Computed values

Task: estimate the ωB97M-V/C-PCM//B3LYP-D4 result for Si-N bond cleavage in Si(NHSiH3)2(NH2)-NH2 (silicon nitride cluster model) by HO2⁻ in water, O-O bond of HO2⁻ retained (3 additional explicit water molecules, 1 M etchant, associative mechanism) (remark: this method missed its lab check).
Answer: Gibbs free energy of the reactant complex relative to the separated reactants at 25 °C 29.0 kJ mol⁻¹, ΔG_TS1 relative to the sum of the isolated reactants (Si–O bond making, T = 25 °C) 42.3 kJ mol⁻¹, ΔG(INT1, adduct) at 25 °C relative to separated reactants 23.6 kJ mol⁻¹, Gibbs free energy of the second transition state (H transfer) relative to the separated reactants at 25 °C 38.7 kJ mol⁻¹, relative free energy at 25 °C of the adduct formed as the second intermediate, with the sum of the isolated reactants set to zero 18.9 kJ mol⁻¹ and Gibbs energy ΔG at 25 °C of the third intermediate (an adduct) referenced to infinitely separated reactants 23.1 kJ mol⁻¹

Task: estimate the RPBE on r2SCAN geometries result for Ag substituting for N in hexagonal Ta5N6 in P63/mcm, no. 193 (remark: not checked against measurements).
Answer: dissolution energy of Ag with bulk Ag and N2 as reference states 4.61 eV

Q: What does r2SCAN on HSE06 geometries give for Ta on Hf's site next to Y on Hf's site in HfO2 in Pca21 (charge +1, spin 1/2, about C1 symmetry, nucleus: O with 3 Hf at 2.05 to 2.28 Å, 2.38 Å from the atom with the most spin) (remark: the electron may be partly the host's own)?
A: The electric quadrupole interaction constant eQV_zz/h of O-17 is -4.22 MHz and the net spin within the atom's Voronoi cell is 0.273 electrons.

Task: estimate the DFT-HSE06 result for Nb substituting for Mg in rock-salt MgO (charge +1, spin 1, about D4h symmetry, nucleus: O with 5 Mg at 2.06 to 2.13 Å and 1 Nb at 2.18 Å, 2.18 Å from the atom with the most spin, mean of 2 alike).
Answer: ¹⁷O principal hyperfine coupling constant (smallest in magnitude) -3.84 MHz, intermediate-magnitude principal value of the ¹⁷O hyperfine tensor -3.84 MHz, ¹⁷O HFC principal value Aii (greatest in magnitude) 5.89 MHz and core-polarisation term of the isotropic ¹⁷O HFCC 3.56 MHz

Q: What does PBEsol (partly with r2SCAN force constants) + T-matrix give for the oxygen monovacancy (V_O) in monoclinic ZrO2 in P21/c, no. 14 (O3c site, q = 0) (remark: not checked against measurements; the change in the bonds probably reaches beyond the atoms calculated; the host's anharmonic force constants fit less well than usual; a lower structure may have been missed; this charge state may not be the stable one)?
A: The lowest resonant phonon-scattering frequency, sharp or broad, from the scattering phase shifts is 3.2 THz.

Q: What does G0W0@ωB97X-D3(BJ)//ωB97X-D3(BJ) give for gaseous AlH2Et (name: ethyldihydridoaluminium)?
A: The ionization energy of occupied level 1, counted from the highest, degenerate levels grouped is 10.2 eV.

Task: estimate the binary-encounter-Bethe (BEB) theory on G0W0 levels//ωB97X-D3(BJ) result for gaseous BCl2(StBu) (name: (tert-butanethiolato)dichloroborane) (remark: not checked against measurements).
Answer: peak position of the electron-impact ionization cross section 70 eV

Task: estimate the LAK on r2SCAN geometries result for an O atom (bonded to 4 In; 2.27 Å from the defect) at an O vacancy (charge +2; the missing O was bonded to 3 In; nearest metals In at 2.1 Å, In at 2.3 Å, In at 2.4 Å, In at 3.0 Å and In at 3.2 Å) in In-Ga-Zn oxide (amorphous, 5:1:6 metal atomic ratio) (remark: such values missed their lab check; a learned potential made the glass; the sign means little, as η is near 1).
Answer: NQCC C_Q for ¹⁷O 1.54 MHz